DFT results

[AM05] ScAgSe2 (P-3m1), +2.25% biaxial strain in the (10-10) plane: atomic volume = 21.7 Å3/atom
[DFT (r2SCAN)] monoclinic gallium vanadate (C2/m, No. 12): E_f = -2.34 eV/atom